First-principles data

At the TPSS level, HfVCSi (No. 160) shows a total magnetic moment per atom of 0.15 Bohr magnetons per atom.
At the DFT (PBEsol) level, Cu10AlCo (No. 189) shows a total magnetic moment per atom of 0.11 Bohr magnetons per atom.